compound	system	method	remark	result
Pt_4/θ-TaN(0001) with 1 ML NH occupying the next N sites	most stable structure located, not reacted with the substrate	r2SCAN+rVV10	this method missed its lab check; a larger cell may hold a lower, longer shape; rests on an intact structure that is metastable against reacting with the surface; the program warned about an electronic state; the slab's magnetism may be an artefact; an idealized termination	binding energy per atom relative to isolated adatoms (positive = bound) 1.57 eV; energy required to detach a single atom from the cluster onto the bare surface as an isolated adatom 2.08 eV; energy per atom relative to the bulk metal 2.54 eV; per-atom atomisation energy of the adsorbed cluster into gas-phase atoms, leaving the clean slab 3.57 eV; fragmentation energy into adsorbed clusters of 2 and 2 atoms 2.65 eV
cluster of 2 zinc atoms on a (0001)-oriented 4H-SiC substrate passivated with one H per uppermost Si atom	most stable structure located, not reacted with the substrate	HSE06+D3(BJ)//r2SCAN+rVV10	the same calculation in r2SCAN+rVV10 missed its lab check	binding energy per atom relative to isolated adatoms (positive = bound) 0.05 eV; energy required to detach a single atom from the cluster onto the bare surface as an isolated adatom 0.11 eV; per-atom atomisation energy of the adsorbed cluster into gas-phase atoms, leaving the clean slab 0.29 eV